Calculated properties

CsCl-type ScCu by r²SCAN (remark: without LO-TO splitting) -> maximum zone-center phonon frequency (no LO-TO splitting) 194 1/cm
monoclinic CH3N4NaO2 [P2_1/c, #14] by r2SCAN+rVV10 (remark: without LO-TO splitting) -> maximum zone-center phonon frequency (no LO-TO splitting) 3675 1/cm
triclinic C16H12NiO12 [P-1, #2] by r2SCAN+rVV10 (remark: without LO-TO splitting) -> maximum zone-center phonon frequency (no LO-TO splitting) 3592 1/cm
monoclinic GdCd4O(BO3)3 [Cm, #8] by r²SCAN (remark: has imaginary modes; without LO-TO splitting) -> maximum zone-center phonon frequency (no LO-TO splitting) 1335 1/cm
ferroelectric LiTaO3 [R3c] by r²SCAN (remark: without LO-TO splitting) -> maximum zone-center phonon frequency (no LO-TO splitting) 917 1/cm
InAlS2 [C2/m] by r2SCAN+rVV10 (remark: without LO-TO splitting) -> maximum zone-center phonon frequency (no LO-TO splitting) 538 1/cm
MnSn2F6 [C2/c] by r2SCAN+U+rVV10 (remark: has imaginary modes; without LO-TO splitting) -> maximum zone-center phonon frequency (no LO-TO splitting) 470 1/cm
Fe4Ga [I4/m] by r²SCAN (remark: has imaginary modes; without LO-TO splitting) -> maximum zone-center phonon frequency (no LO-TO splitting) 277 1/cm
orthorhombic Ca2MgPd2 [Immm, #71] by r²SCAN (remark: without LO-TO splitting) -> maximum zone-center phonon frequency (no LO-TO splitting) 277 1/cm
orthorhombic TaFeGe [Pnma, #62] by r²SCAN (remark: without LO-TO splitting) -> maximum zone-center phonon frequency (no LO-TO splitting) 319 1/cm
rhombohedral KNdS2 [R-3m, #166] by r2SCAN+rVV10 (remark: without LO-TO splitting) -> maximum zone-center phonon frequency (no LO-TO splitting) 263 1/cm
Ba3YSb3 [C2/c] by r2SCAN+rVV10 (remark: without LO-TO splitting) -> maximum zone-center phonon frequency (no LO-TO splitting) 162 1/cm